Computed values

rutile germanium oxide, N_{i} defect, chemical potentials referenced to the elemental phases by DFT-HSE06 (remark: a lower state may be missing; not checked against measurements) => defect formation energy at the valence band maximum (q = +3) 1.37 eV
elemental silicon-I, N_{Si}-Se_{Si}, most stable geometry for each charge state by DFT-HSE06 => V_rel (q = +1, E_F = VBM) -16.6 Å3, relaxation volume for q = +1, E_F at the CBM -19.5 Å3, dE_f/dε_∥ ((001) biaxial strain, tension positive, charge state +1, E_F = E_VBM) 128 meV/%, lowest slope of formation energy vs. tensile strain among defect orientations, uniaxial stress along [110], charge +1, Fermi level at the valence band maximum -26 meV/%, strain coefficient of the formation energy (tension positive) for uniaxial loading along [110] with free lateral relaxation, most positive over orientations, charge +1, Fermi level at E_V 145 meV/%
gas-phase dissociative electron attachment e⁻ + SnEtCl3 → SnCl3⁻ + C2H5 by CCSD(T)//ωB97X-D3(BJ) (remark: not checked against measurements) => thermodynamic threshold (T = 0 K) -1.27 eV
α-cristobalite SiO2(101) with 2.4 OSiMe3 and 2.4 OH per nm², C atom (in a molecule with no bond to the surface; bonded to 2 C; one of 2 alike) of intact adsorbed 3-hexyne, coverage 0.61 per nm² by r²SCAN+rVV10 (remark: one of several forms of this termination; at best metastable, as a reacted form is lower) => shortest C–C bond 1.21 Å, largest bonded C–C distance 1.46 Å, height relative to the topmost heavy atom of the surface before adsorption -0.6 Å